First-principles data

We ran SCC-DFTB+LJ (tight binding) on C26H26S2 [P-1, #2] (at 4 gigapascals) and found that its directional harmonic mean hole mass ⟨1/m_h*⟩⁻¹ is 2.877 m_0.

When In2BiSe [R-3m] (on the lattice of In2BiTe) is calculated with r²SCAN, the single-crystal elastic constant C13 is 24.82 GPa, the single-crystal elastic constant C33 is 47.38 GPa, the single-crystal elastic constant C44 is 15.30 GPa, the isotropic Poisson ratio (VRH) is 0.349, the polycrystalline longitudinal elastic wave velocity v_l is 2.583 km s⁻¹ and the polycrystalline transverse sound velocity is 1.244 km s⁻¹.

When NaLiGaSbS4 [P2/m, #10] (with the lattice vectors of NaLiScSbS4) is calculated with PBEsol (remark: doubtful), the electron effective mass is 0.44 m_0.

We ran BLYP on Au2Pb [Fm-3m, #225] (remark: doubtful: the cell is unstable against strain in DFT) and found that its single-crystal elastic constant C11 is 26.69 GPa, its single-crystal elastic constant C12 is 45.18 GPa and its single-crystal elastic constant C44 is -32.17 GPa.